Hf$_2$VS$_2$Se$_4$ (P$\bar{3}$m1), +0.8% uniaxial deformation along [0001] by r²SCAN+D3(BJ) -> density of states within about 0.2 eV of the Fermi level 0.235 states/eV per atom, spin polarisation near the Fermi level 77.72 %, largest spin moment on one atom 1.417 μB, energy relative to the unstrained cell 0.127 meV/atom, uniaxial stress, positive in tension 0.257 GPa